Simulation summary

* hydroxylated wurtzite ZnO(0001) (5.6 bridging OH/nm²), surface Zn atom (bonded to 4 O; 1.3 Å below the adsorbate-free surface's top heavy atom; one of 3 alike) beside intact adsorbed Hf(NMe2)4, θ = 0.92 nm⁻²: r²SCAN+rVV10 (remark: the slab has an unscreened polarization field; a bond of the surface opens) min. Zn-O bond distance 1.96 Å, max. Zn-O bond distance 2.06 Å